Calculated properties

the orthorhombic Ag₂GeS₃(100)/cubic PbF₂(111) heterointerface was studied in r²SCAN+rVV10 with HSE06 band edges (remark: this method missed its lab check), where its CBO (Ag₂GeS₃ relative to PbF₂) equals -2.07 eV.
Within r²SCAN+rVV10 with HSE06 band edges, Cm ScAl3N4(010) [wurtzite (11-20)] on I4/mmm Bi2O2Te(112) is found to have a CBO (ScAl₃N₄ relative to Bi₂O₂Te) of 3.29 eV.
Within r²SCAN+rVV10 with HSE06 band edges, the SiO₂(001) [P4₁2₁2]/cubic Bi₄Si₃O₁₂(100) heterointerface (remark: this method missed its lab check) is found to have a CBO (SiO₂ relative to Bi₄Si₃O₁₂) of 1.77 eV.
the cubic PbSe(100)/orthorhombic BaTiO₃(100) heterointerface was studied in r²SCAN+rVV10 with HSE06 band edges (remark: this method missed its lab check), where its CBO (PbSe relative to BaTiO₃) equals -0.59 eV.
In experiments on the interface of GaAs with AlAs, the conduction band offset is 0.29 eV (AlAs's edge is the higher, 300 K). the cubic GaAs(111)B/cubic AlAs(111)A heterointerface, lattice match 3 was studied in r²SCAN+rVV10 with HSE06 band edges (remark: not checked against measurements), where its CBO (GaAs relative to AlAs) equals -0.05 eV.
Within r²SCAN+rVV10 with HSE06 band edges, the cubic ZnAl₂S₄(100)/cubic Bi₁₂GeO₂₀(100) heterointerface (remark: this method missed its lab check) is found to have a CBO (ZnAl₂S₄ relative to Bi₁₂GeO₂₀) of 1.27 eV.
the tetragonal Bi₂O₂Se(101)/rhombohedral SrUO₄(01-12) heterointerface was studied in r²SCAN+rVV10 with HSE06 band edges (remark: this method missed its lab check), where its CBO (Bi₂O₂Se relative to SrUO₄) equals -0.28 eV.
Fm-3m PbS(110) on Fd-3m La2Zr2O7(110) was studied in r²SCAN+rVV10 with HSE06 band edges (remark: this method missed its lab check), where its CBO (PbS relative to La₂Zr₂O₇) equals -3.01 eV.
the orthorhombic Bi₂SiO₅(100)/tetragonal In₂S₃(001) heterointerface was studied in r²SCAN+rVV10 with HSE06 band edges (remark: this method missed its lab check), where its CBO (Bi₂SiO₅ relative to In₂S₃) equals 0.80 eV.
the tetragonal Ga₂AsP(001) [zincblende (100)]/cubic CuCl(100) heterointerface, lattice match 2 was studied in r²SCAN+rVV10 (remark: not checked against measurements), where its CBO (Ga₂AsP relative to CuCl) equals -0.22 eV.
the tetragonal AgAlTe₂(101)/rhombohedral GeSb₂Te₄(0001) heterointerface was studied in r²SCAN+rVV10 with HSE06 band edges (remark: this method missed its lab check), where its CBO (AgAlTe₂ relative to GeSb₂Te₄) equals 1.28 eV.
the cubic InP(100)/cubic PbS(100) heterointerface was studied in r²SCAN+rVV10 with HSE06 band edges (remark: this method missed its lab check), where its CBO (InP relative to PbS) equals 0.83 eV.